{"formula": "iron monoboride", "sg": "I4_1/amd", "xc": "r2SCAN", "magnetic moment per atom [μB/atom]": 1.06, "observed": "FeB (Pnma): saturation moment per atom 0.56 μB (extrapolated to 0 K)"}
{"formula": "TiWC2", "sg": "P4/mmm", "xc": "PBEsol", "magnetic moment per atom [μB/atom]": 0.00}
{"formula": "Sr9In3O2", "sg": "P-3m1", "xc": "r2SCAN", "mean atomic volume [Å³/atom]": 31.6}
{"formula": "PbHg4CdZn3Sn3O16", "sg": "P2", "xc": "derived from HSE06 and from an estimate of the branch point (r2SCAN)", "shifted branch-point energy relative to the conduction band minimum [eV]": 1.280}
{"formula": "cubic KMgF3 (110) on top of rutile-type CoF2 (100)", "xc": "r2SCAN+rVV10", "work of separation (WoS) [J m-2]": 1.27, "minimum interfacial distance [Å]": 1.97, "interfacial dipole [eV]": -0.512}
{"formula": "Fd-3m Si(110) on Pm-3m LaAlO3(110)", "xc": "r2SCAN+rVV10 with HSE06 band edges", "valence band offset ΔE_v (positive if lower in the substrate) [eV]": 4.40, "conduction band offset ΔE_c (positive if lower in the substrate) [eV]": 0.644, "observed": "the interface of Si with LaAlO3 (amorphous): valence band offset 3.2 eV (Si's edge is the higher), conduction band offset 1.8 eV (LaAlO3's edge is the higher, derived from valence band offset with 6.2 eV gap)"}
{"formula": "Ta3CoB5", "sg": "P-62m", "xc": "r2SCAN", "E_f [eV atom⁻¹]": -0.64}
{"formula": "cubic ZnS (111)B/hexagonal Si3N4 (0001) junction, coincidence cell 2", "xc": "r2SCAN+rVV10 with HSE06 band edges", "valence band offset ΔE_v (positive if lower in the substrate) [eV]": 0.468, "conduction band offset ΔE_c (positive if lower in the substrate) [eV]": -1.92}